DFT results

Calculations on SnIn₃Te₄ (space group I4/mmm, no. 139) with r2SCAN+rVV10 yield a heat of formation of -0.35 eV per atom.
With r2SCAN+rVV10, we obtain for BiGd₃O₄Br₄ (space group Amm2, no. 38) a heat of formation of -2.74 eV per atom.
With r2SCAN+rVV10, we obtain for TcCs₃N₃ (space group C2/m, no. 12) a heat of formation of -0.41 eV per atom.
With r2SCAN, we obtain for CuRh₂La₂Ge₃ (space group Amm2, no. 38) a heat of formation of -0.88 eV per atom.
With r2SCAN+rVV10, we obtain for C4H8Br2N4Zn (space group P21/c) a heat of formation of -0.24 eV per atom.
With r2SCAN, we obtain for CrCaLi₃N₃ (space group R3̄, no. 148) a heat of formation of -0.86 eV per atom.
Calculations on CuCoY₂ (space group P2₁/m, no. 11) with r2SCAN yield a heat of formation of -0.12 eV per atom.
Calculations on RhFeYSi₂ (space group I4̄m2, no. 119) with r2SCAN yield a heat of formation of -0.86 eV per atom.
With r2SCAN, we obtain for Pd₇Ta (space group I4/mmm, no. 139) a heat of formation of -0.33 eV per atom.
With r2SCAN, we obtain for Au₅MgSr (space group I4̄m2, no. 119) a heat of formation of -0.58 eV per atom.
With r2SCAN+rVV10, we obtain for La₄SbAs₃ (space group Pmmm, no. 47) a heat of formation of -1.73 eV per atom.
Calculations on PaNa₂Se₃ (space group C2/m, no. 12) with r2SCAN+rVV10 yield a heat of formation of -1.58 eV per atom.
Calculations on C₆H₁₄Cl₃N₂NaO₈ (space group P1̄, no. 2) with r2SCAN+rVV10 yield a heat of formation of -0.80 eV per atom.
With r2SCAN, we obtain for Eu(OH)F (space group C2/m) a heat of formation of -2.67 eV per atom.
Calculations on Nd3AlC (space group Pm-3m) with r2SCAN yield a heat of formation of -0.30 eV per atom.
Calculations on Cu₄La₃ (space group Cmcm, no. 63) with r2SCAN yield a heat of formation of -0.14 eV per atom.
With r2SCAN, we obtain for VNa₃S₄ (space group P4̄2₁c, no. 114) a heat of formation of -1.25 eV per atom.
With r2SCAN, we obtain for CuCo₆Ti₅ (space group Immm, no. 71) a heat of formation of -0.32 eV per atom.
Calculations on SnNi₂La (space group Pnma, no. 62) with r2SCAN yield a heat of formation of -0.47 eV per atom.
With r2SCAN+rVV10, we obtain for ReSbOF₉ (space group P2₁/c, no. 14) a heat of formation of -2.36 eV per atom.
Calculations on Ag₃TlF₇ (space group Cm, no. 8) with r2SCAN yield a heat of formation of -1.50 eV per atom.
With r2SCAN+rVV10, we obtain for PaRb₃Te₄ (space group Cmmm, no. 65) a heat of formation of -1.19 eV per atom.
With r2SCAN, we obtain for Tl₃Na₂KF₆ (space group C2/m, no. 12) a heat of formation of -2.36 eV per atom.
Calculations on Na2BaNp2O7 (space group I4/mmm) with r2SCAN yield a heat of formation of -2.98 eV per atom.
Calculations on C₅H₅CuIN₃O₂ (space group P2₁/c, no. 14) with r2SCAN+rVV10 yield a heat of formation of -0.14 eV per atom.
Calculations on Al₂GeS₄ (space group Cccm, no. 66) with r2SCAN yield a heat of formation of -0.85 eV per atom.
With r2SCAN+rVV10, we obtain for AgLuTe₂ (space group P4̄2₁m, no. 113) a heat of formation of -0.99 eV per atom.
Calculations on U₂CaBa₃S₉ (space group P3̄m1, no. 164) with r2SCAN+rVV10 yield a heat of formation of -2.05 eV per atom.
With r2SCAN, we obtain for BaCaLa2Ir (space group P4/mmm) a heat of formation of -0.36 eV per atom.
Calculations on Fe₂AlO₅B (space group Pbam, no. 55) with r2SCAN+U yield a heat of formation of -2.36 eV per atom.
Calculations on BaAg2SiSe2S2 (space group Fmm2) with r2SCAN+rVV10 yield a heat of formation of -0.99 eV per atom.
Calculations on PdCo₄Hf₅ (space group P4/mmm, no. 123) with r2SCAN yield a heat of formation of -0.44 eV per atom.